{"compound": "YH2Cl", "space_group": "P6/mmm", "system": "V_Cl^{0} defect, 32-atom cell, from the pure elements", "method": "SevenNet-l3i5 (machine-learned potential)", "energy of formation [eV]": 3.51}
{"compound": "Yb4As3", "space_group": "I-43d", "system": "neutral Xe interstitial, 28-atom cell, As-rich", "method": "PBEsol", "energy of formation [eV]": 6.49}
{"compound": "Cu4TiMg", "space_group": "P4/mmm", "system": "V_Ti^{0} defect, 24-atom cell, from the pure elements", "method": "MACE-MPA-0 (machine-learned potential)", "energy of formation [eV]": 1.86}
{"compound": "In8AgCa2", "space_group": "P4/mmm", "system": "In_i^{0} defect, 44-atom cell, from the pure elements", "method": "HSE06", "remark": "doubtful: it includes the strain energy of another functional's geometry", "energy of formation [eV]": 0.14}
{"compound": "Pb3SnSe2Te2", "space_group": "R3m", "system": "neutral Te-on-Se antisite (next to 6 Pb), 32-atom cell, from the pure elements", "method": "r2SCAN", "energy of formation [eV]": 0.43}
{"compound": "Al4Pd3Y2Mg", "space_group": "P-4m2", "system": "V_Pd^{0} defect (8-fold site), 40-atom cell, from the pure elements", "method": "PET-OMAD-S (machine-learned potential)", "energy of formation [eV]": 2.54}
{"compound": "Nb2SnBaO8", "space_group": "P-1", "system": "V_O^{0} defect (site 1 of 3), 36-atom cell, from the pure elements", "method": "HSE06", "energy of formation [eV]": 4.28}
{"compound": "Cd3HgTe4", "space_group": "Pmm2", "system": "neutral Cd-on-Hg antisite, 32-atom cell, from the pure elements", "method": "r2SCAN", "energy of formation [eV]": -0.76}
{"compound": "AgScTe2", "space_group": "R3m", "system": "Ag_Te^{0} defect (4-fold site), 28-atom cell, from the pure elements", "method": "AM05", "remark": "doubtful: it includes the strain energy of another functional's geometry", "energy of formation [eV]": 3.25}
{"compound": "Sn3AuPd12", "space_group": "P4/mmm", "system": "V_Sn^{0} defect (site 1 of 2), 32-atom cell, from the pure elements", "method": "PBEsol", "energy of formation [eV]": 3.74}
{"compound": "TiAlCuS4", "space_group": "Imma", "system": "V_S^{0} defect (next to 1 Al, 1 Cu and 2 Ti), 28-atom cell, from the pure elements", "method": "PBEsol", "energy of formation [eV]": 2.74}
{"compound": "Al4GaBP6", "space_group": "P1", "system": "V_P^{0} defect (site 4 of 6), 24-atom cell, from the pure elements", "method": "WC", "remark": "doubtful: it includes the strain energy of another functional's geometry", "energy of formation [eV]": 3.25}
{"compound": "LuYLa2O6", "space_group": "R3", "system": "V_La^{0} defect (site 1 of 2), 30-atom cell, from the pure elements", "method": "BLYP", "remark": "doubtful: it includes the strain energy of another functional's geometry", "energy of formation [eV]": 11.84}
{"compound": "Zn4AuZr", "space_group": "P6/mmm", "system": "V_Zn^{0} defect, 36-atom cell, from the pure elements", "method": "r2SCAN+SOC", "remark": "doubtful: it includes the strain energy of another functional's geometry", "energy of formation [eV]": 0.40}
{"compound": "Al11FeLa", "space_group": "P-1", "system": "La_Al^{0} defect (next to 8 Al and 1 Fe), 26-atom cell, from the pure elements", "method": "HSE06", "remark": "doubtful: it includes the strain energy of another functional's geometry", "energy of formation [eV]": 1.81}
{"compound": "Au6ZnGa", "space_group": "C2/m", "system": "neutral Au vacancy (next to 12 Au), 32-atom cell, from the pure elements", "method": "PET-OMat-S (machine-learned potential)", "energy of formation [eV]": 0.27}